Calculated properties

Experimentally, PbF2 (Fm-3m) has a bulk modulus of 61.07 GPa (fluorite, single crystal, from stiffness constants). When cubic PbF2 is calculated with PBEsol, the bulk modulus K is 77 GPa.